tungsten on the gallium site with added hydrogen near the interface of a-SiO<sub>2</sub> on a-InGaZnO<sub>4</sub>, at a depth of 0.3 Å in amorphous InGaZnO<sub>4</sub> from interface 1 | r2SCAN meta-GGA (remark: one site in one model; the passivant doesn't stay bonded at the defect; an unsure charge correction; its depth differs with its charge; not checked against measurements) | detachment energy of hydrogen as a free atom when the Fermi level lies at the valence band edge of amorphous InGaZnO<sub>4</sub> 4.64 eV | hydrogen binding energy (positive when bound, relative to the free atom) for a midgap Fermi level in amorphous InGaZnO<sub>4</sub> 3.89 eV
W on Ga's site with added H near the interface of amorphous Al2O3 on β-Ga2O3(-201), β-Ga<sub>2</sub>O<sub>3</sub>, d = 7.0 Å from interface 1 | r2SCAN meta-GGA (remark: one site in one model; the passivant doesn't stay bonded at the defect; its depth differs with its charge; not checked against measurements) | binding energy of H relative to a free H atom (positive if bound), charge state +2 before and after binding 1.82 eV | binding energy of H relative to a free H atom (positive if bound), charge state +1 before and after binding 1.28 eV | binding energy (positive if bound) relative to a free H atom (Fermi level at the VBM of β-Ga2O3) 3.43 eV | binding energy (positive if bound) relative to a free H atom (Fermi level at the CBM of β-Ga2O3) 1.28 eV